Computed values

gaseous BeBr⁻, anion of: beryllium monobromide / ωB97M-V//ωB97X-D3(BJ) / spin multiplicity of the ground state 1
gaseous RuF2(CO)2⁺, cation of: dicarbonyldifluororuthenium / ωB97M-V//ωB97X-D3(BJ) / spin multiplicity of the ground state 4
gaseous Cu(O2CH), name: (formato)copper / ωB97M-V//ωB97X-D3(BJ) / spin multiplicity of the ground state 1
gaseous MnO(OH)2⁺, cation of: dihydroxooxomanganese / ωB97M-V//ωB97X-D3(BJ) (remark: a ground state's spin is unsure; spin-contaminated) / spin multiplicity of the ground state 3